Calculated properties

compound; symmetry; system; functional; defect formation energy [eV]
Zn2SnGeO6; R3; neutral Ge-on-Sn antisite, 40-atom cell, from the pure elements; DFT-LDA; -0.29